compound & system & functional & remark & shift of the centroid of the O K-edge absorption (relative to the same atom without the defect, mean over the 6 sites where it's bonded to 2 In and 1 Ga) [eV] & shift of the centroid of the O K-edge absorption (relative to the same atom without the defect, mean over the 8 sites where it's bonded to 2 In, 1 Ga and 1 Zn) [eV] & shift of the centroid of the O K-edge absorption (relative to the same atom without the defect, mean over the 3 sites where it's bonded to 2 In and 2 Zn) [eV] & shift of the centroid of the O K-edge absorption (relative to the same atom without the defect, mean over the 3 sites where it's bonded to 3 In and 1 Ga) [eV] & shift of the centroid of the O K-edge absorption (relative to the same atom without the defect, mean over the 4 sites where it's bonded to 1 In and 2 Ga) [eV] & shift of the centroid of the O K-edge absorption (relative to the same atom without the defect, mean over the 7 sites where it's bonded to 1 In, 1 Ga and 1 Zn) [eV] \\
\hline
amorphous InGaZnO4 & O atom (of those within 4 Å) whose 1s level changes most at an O vacancy (charge 0) & r2SCAN with half a core hole & such values missed their lab check; a learned potential made the glass; some sites may ionize in a larger cell; some sites include a lasting rearrangement of the glass & 0.04 & -0.08 & -0.13 & -0.27 & -0.11 & -0.11 \\